Simulation summary

Formula; Case; Theory; Remark; Initial-state In 1s core-level binding energy shift relative to the In average in the defect-free film [eV]; Initial-state In 1s core-level shift (CLS) from the same atom's binding energy in the pristine structure [eV]
amorphous In-Zn oxide (In:Zn = 5:1); "In atom (bonded to 6 O; 2.61 Å from the defect) (the higher in shift of 2 such) at interstitial H (charge -1; as a hydroxyl; nearest metals Zn at 2.5 Å, In at 2.6 Å, In at 2.6 Å, In at 2.7 Å and In at 3.1 Å)"; r2SCAN; "not checked against measurements; a learned potential made the glass; it may ionize in a larger cell; metals trap two of the electrons, and in HSE06 such forms are almost never as stable as charge +1; includes a lasting rearrangement of the glass; without the cell's charged background, about 0.2 eV higher per unit of positive charge; with the core hole its sign may differ"; 0.10; 0.07
amorphous In2O3; "In atom (bonded to 6 O; 2.69 Å from the defect) at interstitial H (charge -1; as a hydroxyl; nearest metals In at 2.6 Å, In at 2.7 Å, In at 2.8 Å, In at 3.5 Å and In at 3.6 Å)"; r2SCAN; "not checked against measurements; a learned potential made the glass; the structure isn't a minimum in HSE06; it may ionize in a larger cell; metals trap two of the electrons, and in HSE06 such forms are almost never as stable as charge +1; includes a lasting rearrangement of the glass; without the cell's charged background, about 0.2 eV higher per unit of positive charge; with the core hole its sign may differ"; 0.04; 0.29
amorphous indium zinc oxide with an atomic In:Zn ratio of 1:2; "In atom (bonded to 5 O; 2.45 Å from the defect) at an O vacancy holding one H (charge -1; as H on metal; the missing O was bonded to 3 In and 1 Zn; nearest metals In at 2.2 Å, In at 2.2 Å, Zn at 2.3 Å, In at 2.3 Å and In at 3.1 Å)"; r2SCAN; "not checked against measurements; a learned potential made the glass; it may ionize in a larger cell; metals trap two of the electrons, and in HSE06 such forms are almost never as stable as charge +1; without the cell's charged background, about 0.2 eV higher per unit of positive charge; with the core hole its sign may differ"; 0.07; 0.07
amorphous In-Ga-Zn-O (In:Ga:Zn = 10:1:1); "In atom (bonded to 5 O; 3.57 Å from the defect) at interstitial H (charge -1; as a hydroxyl; nearest metals In at 2.6 Å, In at 2.6 Å, In at 2.7 Å, In at 2.8 Å and In at 3.1 Å)"; r2SCAN; "not checked against measurements; a learned potential made the glass; it may ionize in a larger cell; metals trap two of the electrons, and in HSE06 such forms are almost never as stable as charge +1; without the cell's charged background, about 0.2 eV higher per unit of positive charge; with the core hole its sign may differ"; 0.47; -0.18
amorphous In-Ga-Zn-O (In:Ga:Zn = 3:2:1); "In atom (bonded to 6 O; 2.77 Å from the defect) at an O vacancy with one H 2.0 Å away (charge -1; as H on metal; the missing O was bonded to 3 In and 1 Ga; the metals nearest to the vacant site are Ga at 1.8 Å, In at 1.8 Å, In at 2.2 Å, In at 2.4 Å and Ga at 3.8 Å)"; r2SCAN; "not checked against measurements; a learned potential made the glass; it may ionize in a larger cell; metals trap two of the electrons, and in HSE06 such forms are almost never as stable as charge +1; without the cell's charged background, about 0.2 eV higher per unit of positive charge; with the core hole its sign may differ"; 0.13; 0.12
amorphous In-Ga-Zn-O (In:Ga:Zn = 4:1:1); "In atom (with a share of the trapped electrons; neighbours O at 2.10, 2.13, 2.30 and 2.34 Å; nearest metal In at 3.08 Å; 1.76 Å from the defect) at an O vacancy (charge 0; the missing O was bonded to 4 In; nearest metals In at 1.8 Å, In at 2.0 Å, In at 2.4 Å, In at 2.7 Å and In at 3.6 Å)"; r2SCAN; "not checked against measurements; a learned potential made the glass; it may ionize in a larger cell; with the core hole its sign may differ"; 0.44; 0.09
amorphous In-Ga-Zn oxide (In:Ga:Zn = 2:3:1); "In atom (neighbours O at 2.01, 2.05, 2.05 and 2.14 Å; nearest metal Ga at 3.25 Å; 2.36 Å from the defect) at an O vacancy (charge +2; the missing O was bonded to 3 In; nearest metals In at 2.2 Å, In at 2.4 Å, In at 2.7 Å, Ga at 2.8 Å and Zn at 3.3 Å)"; r2SCAN; "not checked against measurements; a learned potential made the glass; without the cell's charged background, about 0.2 eV higher per unit of positive charge; with the core hole its sign may differ"; 0.24; 0.60